{"compound": "germanium (Ge)", "system": "substitutional molybdenum (MoGe), at the measured lattice, charge 0, spin 1, about Td symmetry, nucleus: Mo with 4 Ge at 2.48 to 2.49 Å, part of the defect and with the most spin", "method": "DD-PBE0 on HSE06 geometries", "remark": "transition-metal guests' couplings missed their lab check; the orbital term is left out, and may be large", "isotropic ⁹⁵Mo hyperfine coupling a [MHz]": 28.3, "axial ⁹⁵Mo hyperfine coupling b (A∥ = a + 2b) [MHz]": 0.00}
{"compound": "bixbyite In2O3", "space_group": "Ia-3", "system": "Mo on In's site next to a vacancy of In, charge +1, spin 1/2, on the In site with 6 O at a mean 2.18 Å and the In site with 6 O at a mean 2.19 Å, about C1 symmetry, nucleus: Mo with 6 O at 1.75 to 2.20 Å, part of the defect, 5.45 Å from the atom with the most spin", "method": "HSE06", "remark": "transition-metal guests' couplings missed their lab check; this charge is never the stable one", "isotropic ⁹⁵Mo hyperfine coupling a [MHz]": 0.01, "axial ⁹⁵Mo hyperfine coupling b (A∥ = a + 2b) [MHz]": -0.03}